Calculated properties

* freestanding (001)-oriented ZrO2 thin film 6 cation layers thick, cut from the ferroelectric orthorhombic Pca2_1 phase, polarization along c, 1 F⁻ adsorbed on the positive surface and 1 O replaced by F on the negative surface per 27 Å² cell: r²SCAN+rVV10 (remark: not checked against measurements) average bond length of 2-fold coordinated F at the negative polar surface 2.15 angstrom, mean net atomic charge from Bader analysis for fluorine bonded to 2 cations on the face at the negative end of the polarisation -0.77 e, average bond length of 2-fold coordinated O at the negative polar surface 1.99 angstrom, mean net atomic charge from Bader analysis for oxygen bonded to 2 cations on the face at the negative end of the polarisation -1.20 e, average bond length of 3-fold coordinated O at the negative polar surface 2.18 angstrom, mean net atomic charge from Bader analysis for oxygen bonded to 3 cations on the face at the negative end of the polarisation -1.35 e
* freestanding (001)-oriented Hf0.5Zr0.5O2 thin film 6 cation layers thick, cut from the ferroelectric orthorhombic Pca2_1 phase, c-axis polarization, Hf and Zr occupying alternate planes, 1×2 lateral cell, adsorbed F⁻ on the positive face and F on O sites on the negative face, each at a coverage of 3 per 53 Å²: r²SCAN+rVV10 (remark: not checked against measurements; it may have no barrier to the lower form; only metastable) average M–F_2c bond length on the positive polar face 2.17 angstrom, mean Bader charge qB of μ_2-F at the surface on the positive side of the polarization -0.77 e, average M–O_2c bond length on the positive polar face 1.97 angstrom, mean Bader charge qB of μ_2-O at the surface on the positive side of the polarization -1.25 e, average M–O_3c bond length on the positive polar face 2.07 angstrom, mean Bader charge qB of μ_3-O at the surface on the positive side of the polarization -1.29 e